crystal, system, functional, remark, ⁵¹V quadrupolar coupling constant [MHz]
4H-silicon carbide, "germanium substituting for silicon neighboring vanadium substituting for silicon, 4H polytype, charge 0, spin 1/2, on the hexagonal site of Si and the quasi-cubic site of Si, about Cs symmetry, nucleus: V with 4 C at 1.95 to 1.98 Å, part of the defect and with the most spin", r2SCAN on HSE06 geometries, not checked against measurements, -5.80